## LiAuH2 (R-3m)
PBEsol on HSE06 bands+SOC results
μh along the stress axis at room temperature: 133.9 cm2/V·s

## γ-triphosphorus pentanitride
PBEsol on HSE06 bands+SOC results
μh along the stress axis at room temperature: 13.78 cm2/V·s